Computed values

r²SCAN gives Mn₃SiW₂ (R3̄m) a ρ × λ (worst axis) of 27.7 ×10⁻¹⁶ Ω m².
r²SCAN predicts that BLaRh₂Zn₂ (P4/mmm) has a ρ × λ (worst axis) of 30.5 ×10⁻¹⁶ Ω m².
r²SCAN predicts that Ca₂Ir (C2/m) has a ρ × λ (worst axis) of 64.2 ×10⁻¹⁶ Ω m².
r²SCAN predicts that Hf3RhPd2Al3 (P-62m) has a ρ × λ (worst axis) of 29.3 ×10⁻¹⁶ Ω m².
r²SCAN+rVV10 predicts that HfMn₂Se₆Tl₃ (C2/m) has a ρ × λ (worst axis) of 75.5 ×10⁻¹⁶ Ω m² and a spin polarization of the current of 53 %.
r²SCAN gives Y2Ni4AsP3 (P-4m2) a ρ × λ (worst axis) of 32.2 ×10⁻¹⁶ Ω m².
r²SCAN predicts that Ag₆Ba₂InMg (C2/m) has a ρ × λ (worst axis) of 36.2 ×10⁻¹⁶ Ω m².
r²SCAN+rVV10 predicts that Ba6P2I3Cl (C2/m) has a ρ × λ (worst axis) of 39.8 ×10⁻¹⁶ Ω m².
r²SCAN gives Fe₈Hf₃Ta (R3m) a ρ × λ (worst axis) of 16.2 ×10⁻¹⁶ Ω m² and a spin polarization of the current of 9 %.
r²SCAN gives Ga₂LaPdPt₂ (P3̄m1) a ρ × λ (worst axis) of 37.3 ×10⁻¹⁶ Ω m².
r²SCAN predicts that AgLa₃Pt (P1̄) has a ρ × λ (worst axis) of 31.2 ×10⁻¹⁶ Ω m².
r²SCAN gives NS₄Se₃Y₈ (R3̄m) a ρ × λ (worst axis) of 27.1 ×10⁻¹⁶ Ω m².
r²SCAN gives Na2AmS3 (C2/m) a ρ × λ (worst axis) of 299 ×10⁻¹⁶ Ω m² and a spin polarization of the current of 100 %.
r²SCAN gives Rh₂Sc₅ (Ibam) a ρ × λ (worst axis) of 29.7 ×10⁻¹⁶ Ω m² and a spin polarization of the current of 13 %.
r²SCAN predicts that Ag4Au3Zn4 (Imm2) has a ρ × λ (worst axis) of 15.1 ×10⁻¹⁶ Ω m².
r²SCAN gives MnPSc (Pnma) a ρ × λ (worst axis) of 68.9 ×10⁻¹⁶ Ω m² and a spin polarization of the current of -45 %.